First-principles data

cyclo[C(CHC)CH(O)CHCHCHCH] adsorbed on Ru(10-15) | rev-vdW-DF2 | smallest bond length between C of the adsorbate and Ru of the surface 2.10 Å | smallest bond length between O of the adsorbate and Ru of the surface 1.98 Å | longest intra-adsorbate C-C bond length 1.55 Å | carbon–oxygen bond length in the adsorbate 1.42 Å